DFT results

Crystal; Symmetry; Case; Method; Volume [A^3/atom]
Ti3InN; Pm-3m; +3% uniaxial strain along [001]; r2SCAN meta-GGA; 14.6
orthorhombic Br3Cs2HgI; Immm; -; GGA-PBEsol; 41.4
monoclinic CdMgS3Zn; Cm; -; GGA-PBEsol; 22.0
Hg3CdTe4; P-43m; -; GGA-PBEsol; 34.4